Computed values

* CHOH adsorbed on Rh(211) precovered with 1.7 hfac per nm², 1.78 nm² cell, hfac: hexafluoroacetylacetonate: rev-vdW-DF2 (remark: the search may have missed a lower arrangement of the layer) shortest bond from adsorbate C to surface Rh 2.04 Å, C-H bond length within the adsorbate 1.10 Å, C-O bond length within the adsorbate 1.35 Å, O-H bond length within the adsorbate 0.98 Å